Simulation summary

1. diamond cubic Si (space group Fd-3m), interstitial vanadium (V, which isn't a vacancy), charge 0, spin 5/2, about Td symmetry, nucleus: Si with 4 Si at 2.35 to 2.36 Å, 5.95 Å from the atom with the most spin, mean of 12 alike: PBEsol on HSE06 geometries (remark: the ground state is unsure) net spin within the atom's Voronoi cell 0.019 electrons